Formula & Space group & Case & Functional & Remark & Result \\
\hline
Ga5Al3PAs7 & P1 & Se substituting for As (site 6 of 7), 1 in 14 & DFT (r2SCAN) & - & lattice constant a 4.014 Å; lattice constant b 8.933 Å; lattice constant c 10.60 Å; mean distance from the doped site to its 4 nearest neighbours 2.557 Å; change in volume per atom 0.933 % \\
Al2O3 & Pbcn & Au substituting for Al, 1 in 16 & mBEEF & - & net spin moment of the cell 1.999 μB; largest spin moment on one atom 0.874 μB \\
Pt$_{12}$Cr$_3$V & Im$\bar{3}$m & - & SevenNet-l3i5 (machine-learned potential) & - & shear modulus (Hill average) 85.12 GPa; Young's modulus (Hill average) 226.8 GPa; highest zone-centre vibration of the computed cell 216.5 cm⁻¹; energy of mixing from VPt3 and CrPt3 in the Pm-3m structure -3.195 meV/atom; Poisson's ratio (Hill average) 0.332; longitudinal speed of sound in a polycrystal 4.396 km/s \\
Y3NiSn5 & P-62m & - & SG4 & - & density of states within about 0.2 eV of the Fermi level 0.598 states/eV per atom \\
NbCu2 & P63/mmc & (10-10) surface, 4.2 Å film & DFT (r2SCAN) & - & density of states within about 0.2 eV of the Fermi level 0.622 states/eV per atom \\
CrWV$_3$ & C2/m & - & PET-OMat-S (machine-learned potential) & - & lowest optical phonon at the zone centre (negative if imaginary) 94.06 cm⁻¹ \\
Zr2BiAs & P63/mmc & Pb substituting for Bi, 1 in 8 & BEEF-vdW & doubtful: it includes the strain energy of another functional's geometry & substitution energy 0.7 eV \\
Zn$_6$Au$_3$AgRh$_2$ & I4mm & - & DFT (PBEsol) & - & density of states within about 0.4 eV of the Fermi level 0.266 states/eV per atom; shear modulus (Hill average) 42.02 GPa; Young's modulus (Hill average) 115.2 GPa; highest zone-centre vibration of the computed cell 241.8 cm⁻¹; energy of mixing from RhAu2Zn3 and RhAg2Zn3 in the P4/mmm structure -7.103 meV/atom; Poisson's ratio (Hill average) 0.371 \\